Calculated properties

formula	space group	method	remark	result
Be13Si2P6	I-43m, No. 217	HSE06	-	calculated smallest direct gap 0.96 eV
RbKZrCl3F3	P-3, No. 147	HSE06	-	calculated smallest direct gap 6.14 eV; calculated E_g^SOC 6.10 eV
NiTeO4	Pnc2, No. 30	PBE0	-	calculated smallest direct gap 3.51 eV; mass density 6.44 g/cm3
Cu2ZnO4	Fd-3m	HSE06	-	calculated smallest direct gap 2.13 eV
Nd2Cu4PdO8	P4/mmm	HSE06	4f levels left out	calculated smallest direct gap 1.43 eV
ZnScNb2N5	P2/m, No. 10	r2SCAN	-	calculated smallest direct gap 1.77 eV
Ni6SiO8	Fm-3m, No. 225	r2SCAN+U	-	calculated smallest direct gap 3.84 eV
LiReO4	I-43m	HSE06	-	calculated smallest direct gap 6.00 eV